Simulation summary

r2SCAN+rVV10 on rescaled r2SCAN geometries predicts that O trapped at a vacancy in Au (Fm-3m) (vacancies in equilibrium, under 1 bar each of H2O and H2, if no compound forms) (remark: not checked against measurements) has a log10 of the solubility in O atoms per host atom (100 °C) of -48.7, a log10 of the solubility in O atoms per host atom (400 °C) of -27.3 and a log10 of the solubility in O atoms per host atom (800 °C) of -17.2.
rev-vdW-DF2 predicts that Cr_i (intralayer) in free-standing monolayer 2H-WS2 has a most stable charge with Fermi level in mid gap of 0.00 e.
ωB97X-D3(BJ) gives gaseous NMe3 (name: trimethylamine) a Hirshfeld charge on each CH3 group of 0.06 e and a Hirshfeld charge on the N atom of -0.17 e.
PBE0-D3(BJ)/SMD//B3LYP-D4 predicts that the aqueous cleavage of the Sn-O bond of Sn(OH)3-OSn(OH)2CH3 (a cluster model of a tin-oxo resist) by water (hydrolysis in pure H₂O, 3 explicit waters in addition to the reactants) (remark: this method missed its lab check; the change with temperature is unreliable; the metal has fewer neighbors than in many solids, so may react far more easily than its film; the metal may hold too few waters; ωB97M-V's barriers on metals are below measured ones; forms with a further bridge, which can be much lower, were left out) has a log10 of the Eyring rate per bond in s⁻¹ (80 °C, in pure water) of 7.5 and a log10 of the Eyring rate per bond in s⁻¹ (160 °C, in pure water) of 8.4.
PBE0-D3(BJ)//ωB97X-D3(BJ) gives the reaction AlCl2Br(g) + e⁻ → AlCl2⁺(g) + Br(g) + 2e⁻ (remark: not checked against measurements) a thermochemical threshold energy at 0 K of 12.08 eV.
HSE06 predicts that As on O's site in wurtzite ZnO (P63mc) (charge +1, spin 1, about C1 symmetry, nucleus: O with 4 Zn at 1.94 to 2.00 Å, 3.2 Å from the atom with the most spin) has an isotropic ¹⁷O hyperfine coupling a of -13.6 MHz, an axial ¹⁷O hyperfine coupling b (A∥ = a + 2b) of -5.90 MHz, a quadrupole coupling eQVzz/h of ¹⁷O of -1.17 MHz, a field-gradient asymmetry η of 0.21, a net spin on the atom (in its Voronoi cell) of 0.074 electrons and a net s spin on the atom (in its PAW sphere) of 0.004 electrons.
r2SCAN on r2SCAN+rVV10 geometries gives reacted SF6 (split into F3S (on Si) and 3 × F (on Ti)) on bare C54-TiSi2(001) (coverage 0.64 per nm²) (remark: the thin slab distorts; the surface is metastable, as it has a lower form; other products may be lower) a work function with the adsorbate of 5.07 eV.
TASK on r2SCAN+rVV10 geometries predicts that bromine-doped 2H-MoSe2 (P63/mmc) at a doping level of 5.0×10²⁰ atoms/cm³ (1.56% Se-site substitution) (bulk layered compound, periodic impurities in the neutral charge state, lattice vectors from r2SCAN+rVV10 before doping, SOC off) (remark: not checked against measurements; its carriers are neither clearly free nor bound) has a magnetic moment per dopant of 0.97 μB, a magnetic moment on Br of 0.03 μB and a magnetic moment on Br's neighbors of 0.96 μB.
detailed balance with unit sticking on r2SCAN+rVV10//rev-vdW-DF2 predicts that AlCl2F adsorbed on Al/Ir-terminated IrAl(110) (remark: the same calculation in rev-vdW-DF2 missed its lab check on binding energies) has a log10 of the desorption rate constant in s⁻¹ (200 °C) of -8.5, a log10 of the desorption rate constant in s⁻¹ (300 °C) of -4.0 and a log10 of the desorption rate constant in s⁻¹ (400 °C) of -0.9.
scalar-relativistic ωB97M-V gives a pair of neutral Kr and Os atoms in vacuum (lowest-lying state found, measured from the free-atom dissociation limit) (remark: not checked against measurements; lacks spin-orbit coupling, which matters here) an interaction energy (3 Å apart) of 0.202 eV and an interaction energy (3.25 Å apart) of 0.080 eV.
optB88-vdW//rev-vdW-DF2 predicts that cyclo[C(CH2CH3)CH2CH2CHCHCH](ads) on Ru(0001) (remark: the same calculation in rev-vdW-DF2 missed its lab check) has an adsorption energy (negative if bound) of -2.34 eV and a formation energy (against CH4(g) and H2(g)) of 5.24 eV.
rev-vdW-DF2 predicts that B in place of one Rh atom in the top plane of the Rh(100) surface (B relaxes off the site) (remark: this method missed its lab check on pure metals) has a substitution energy (B taken from gaseous BH3 minus 3/2 H2, Rh returned to solid Rh) of -1.14 eV and a segregation energy (from the like site 3.7 Å deep, negative if this site is favored) of -1.35 eV.
scalar-relativistic ωB97M-V gives an isolated pair of neutral Tc and Bi atoms (lowest electronic state found, head-on collision, by centre-of-mass energy) (remark: not checked against measurements; lacks spin-orbit coupling, which matters here) a distance of closest approach (at 1 eV) of 2.078 Å, a distance of closest approach (at 3 eV) of 1.977 Å, a distance of closest approach (at 10 eV) of 1.796 Å, a distance of closest approach (at 30 eV) of 1.566 Å and a distance of closest approach (at 100 eV) of 1.272 Å.
ωB97X-D3(BJ) predicts that gaseous RhF (name: rhodium monofluoride) has a Rh-F distance of 1.925 Å.
HSE06-D3(BJ)//r2SCAN+rVV10 gives the etch step (*Ge)2(*GeH)Si(OH) + H2O(g) → (*Ge)(*GeH)Si(OH)2 + *GeH (H2O breaking the Si-Ge back bond) on H-covered Si0.5Ge0.5(100) surface (2×1, 1 H on each dimer atom) (Si site with initial bond lengths Si-O 1.66 Å and Si-Ge 2.39, 2.39, 2.46 Å, breaking the 2.39 Å bond, 1.22 nm² cell) (remark: its k-points omit Γ, so the gap may be too wide; one random arrangement of the alloy) a theoretical gap of the thin slab with its surface states (before the step) of 2.03 eV, a highest occupied level of the slab (before the step, relative to vacuum) of -5.14 eV, a lowest unoccupied level of the slab (before the step, relative to vacuum) of -3.10 eV, a theoretical gap of the thin slab with its surface states (at the transition state) of 1.76 eV and a theoretical gap of the thin slab with its surface states (with the products adsorbed) of 2.13 eV.
r2SCAN predicts that a Ga atom (bonded to 4 O; 2.67 Å from the defect) at interstitial H (charge -1; as H on metal; nearest metals Ga at 1.6 Å, In at 1.9 Å, Ga at 2.7 Å, In at 2.9 Å and Ga at 3.0 Å) in non-crystalline In-Ga oxide of metal composition In:Ga = 1:1 (remark: not checked against measurements; a learned potential made the glass; usually not the lowest form at this charge; without the cell's charged background, about 0.2 eV higher per unit of positive charge; with the core hole its sign may differ) has an initial-state Ga 1s binding-energy shift (relative to its element's mean in the defect-free film) of -0.05 eV and an initial-state Ga 1s binding-energy shift (relative to the same atom without the defect) of -0.07 eV.